First-principles data

MgAg$_2$In (P4/mmm, tetragonal)
functional: r²SCAN
density of electronic states at ε$_F$: 0.26 per eV per atom

Sr$_3$Cu$_4$Si$_4$ (Immm, orthorhombic)
functional: r²SCAN
average Bader charge of Sr: 1.37 e
average Bader charge of Cu: -0.39 e
average Bader charge of Si: -0.63 e